r2SCAN+rVV10 gives cubic HfW$_2$(110) deposited on orthorhombic LaGaO$_3$(001) (remark: this method failed a lab check: work of separation) a work of separation of 3.44 J/m².
r2SCAN+rVV10 predicts that I4/mcm Nb5Ge3(110) on R-3m Bi(01-12) has a work of separation of 2.10 J/m², a shortest distance across of 2.88 Å and a contact potential of -0.131 eV.
r2SCAN+rVV10 predicts that Im-3m Li(100) on P4/nmm BiOF(001) (remark: this method failed a lab check: work of separation) has a work of separation of 2.32 J/m².
r2SCAN meta-GGA gives La$_3$BiO$_6$ (#148) (remark: with spin-orbit coupling) an energy above competing phases of 66 meV/atom.
r2SCAN with HSE06 band edges predicts that the ZrSi$_2$/CdS(10$\bar{1}$0) interface (remark: this method failed a lab check: a barrier's change between two contacts on one III–V crystal; this method failed a lab check: a barrier's change between two nitrides or other such compounds on Si or Ge) has an electron barrier of 0.234 eV and a hole barrier of 1.93 eV.
r2SCAN+rVV10 predicts that hexagonal VB$_2$(10$\bar{1}$1) deposited on TiO$_2$(101) [I4$_1$/amd] (remark: this method failed a lab check: work of separation) has a work of separation of 0.875 J/m².
r2SCAN+rVV10 with HSE06 band edges gives rhombohedral NaHoS$_2$(0001) grown on hexagonal BeO(10$\bar{1}$0) (remark: 4f levels left out) a valence offset (film less substrate) of 4.26 eV and a conduction offset (film less substrate) of -2.23 eV.
r2SCAN+rVV10 predicts that ThBC (#91) has a volume of 15 Å³/atom.
r2SCAN+rVV10 predicts that hexagonal Ti$_2$AlN(0001) deposited on cubic LaZn(110), coincidence cell 2 has a work of separation of 2.90 J/m², a shortest distance across of 2.61 Å and a contact potential of 1.77 eV.
r2SCAN+rVV10 predicts that hexagonal ScB$_2$(0001) deposited on cubic SrTiO$_3$(100), coincidence cell 3 has a shortest distance across of 2.05 Å and an interface dipole of 0.190 eV.
HSE06 with spin–orbit coupling predicts that Al0.6875Ga0.3125Sb/Al0.875Ga0.125Sb on GaSb(001) has an electron barrier from the first layer into the second of -0.0274 eV, a hole barrier from the first layer into the second of 0.0860 eV, a calculated first layer's gap of 1.34 eV and a calculated second layer's gap of 1.39 eV.
r2SCAN+rVV10 gives cubic Al(111) deposited on monoclinic LuNbO$_4$(22$\bar{1}$), coincidence cell 3 a shortest distance across of 1.76 Å and an interface dipole of 0.308 eV.
r2SCAN+rVV10 with HSE06 band edges gives monoclinic Ca$_3$WO$_6$(10$\bar{1}$) grown on cubic InSb(110) a valence offset (film less substrate) of -3.61 eV.
r2SCAN+rVV10 gives tetragonal Ta$_2$Ni(101) deposited on monoclinic NbSb$_2$(10$\bar{1}$) a work of separation of 2.84 J/m², a shortest distance across of 2.47 Å and a contact potential of -0.386 eV.
r2SCAN+rVV10 with HSE06 band edges gives hexagonal Mg(10$\bar{1}$0) on top of tetragonal Ga$_2$Te$_5$(100) (remark: this method failed a lab check: a barrier's change between two metals on one substrate) an electron barrier of 0.695 eV and a hole barrier of 0.800 eV.
r2SCAN+rVV10 with HSE06 band edges predicts that CoAl(110) on HfO2(−111) (baddeleyite structure) has an electron barrier of 1.98 eV.
r2SCAN+rVV10 with HSE06 band edges predicts that tetragonal Zr$_3$GeO$_8$(001) grown on monoclinic InNbO$_4$(010) has a valence offset (film less substrate) of 0.0590 eV and a conduction offset (film less substrate) of 0.905 eV.
r2SCAN+rVV10 gives hexagonal MoP(10$\bar{1}$0) deposited on cubic TaN(100) a work of separation of 3.34 J/m², a shortest distance across of 2.48 Å and a contact potential of 2.26 eV.
r2SCAN+rVV10 with HSE06 band edges gives a vertical LaOI/CdI$_2$ heterostructure of monolayers (remark: this method failed a lab check: barrier for holes) a hole barrier from the lower sheet into the upper of 0.321 eV.
r2SCAN+rVV10 gives P-6m2 NbN(10-10) on P-4m2 HgCdTe2(001) [zincblende (100)] a shortest distance across of 3.09 Å and an interface dipole of 0.358 eV.
r2SCAN+rVV10 gives hexagonal Zr$_5$Al$_3$C(0001) deposited on orthorhombic Ag$_2$BaSnS$_4$(010), coincidence cell 2 (remark: this method failed a lab check: work of separation) a work of separation of 2.34 J/m².
r2SCAN+rVV10 predicts that orthorhombic CuTe(001) deposited on cubic NdMg$_2$(111) has a work of separation of 1.66 J/m², a shortest distance across of 2.75 Å and a contact potential of 1.18 eV.
r2SCAN+rVV10 with HSE06 band edges gives 1L-antimonene in contact with NiSi$_2$(111) (remark: the sheet didn't stay whole; this method failed a lab check: a barrier's change between two contacts, against spectra) an electron barrier of 1.02 eV and a hole barrier of 0.451 eV.
r2SCAN+rVV10 gives cubic SnTe(110) deposited on tetragonal SnO$_2$(110), coincidence cell 2 a work of separation of 0.814 J/m², a shortest distance across of 2.12 Å and an interface dipole of -1.27 eV.